{"formula": "TlYSe₂O₈", "sg": "C2/m", "xc": "DFT-r2SCAN", "energy separation between the two highest valence bands [eV]": 0.31}
{"formula": "AgCaP₃O₉", "sg": "P1̄", "xc": "DFT-r2SCAN", "energy separation between the two highest valence bands [eV]": 0.03}
{"formula": "NbBr₂F₂", "sg": "Immm", "xc": "r2SCAN+rVV10", "energy separation between the two highest valence bands [eV]": 0.98}
{"formula": "ThBeLaN₃", "sg": "P2₁/m", "xc": "DFT-r2SCAN", "energy separation between the two highest valence bands [eV]": 0.00}